Simulation summary

| compound | space group | system | theory | remark | surface energy per unit area [J/m^2] |
|---|---|---|---|---|---|
| mercury zinc telluride (HgZn3Te4) | I-42m, #121 | (103) surface plane | r²SCAN+rVV10 | - | 0.52 |
| L10 PtHg | - | (111) surface plane | DFT-r2SCAN | - | 0.90 |
| Mg8Cd3InTe12 | P1 | (010) surface | DFT-r2SCAN | - | 0.30 |
| Zr2AlN | P63/mmc | (20-21) surface | DFT-r2SCAN | - | 1.73 |
| TiAl2 | C2/m | (001) surface | DFT-PBEsol | - | 1.57 |
| WReAl2Ge2 | P4mm | (103) surface | DFT (LDA) | - | 2.28 |
| double perovskite La2NiTiO6 | - | (11-2) surface plane | DFT-r2SCAN | perhaps lowered by a distortion | 1.20 |
| cobalt aluminum telluride (CoAlTe3) | R3m, #160 | (0001) surface plane, non-spin-polarized | r²SCAN+rVV10 | may be polar | 0.21 |
| AgBO2 | Cc, #9 | (130) surface plane | DFT-r2SCAN | may be polar | 0.57 |
| Mo3N4 | Pm-3m | (110) surface | DFT-PBEsol | perhaps lowered by a distortion | 1.17 |
| ZrVCu4 | F-43m | (211) surface | DFT-r2SCAN | - | 1.95 |
| Ba4Rh6O19 | I23 | (100) surface | DFT-r2SCAN | - | 0.87 |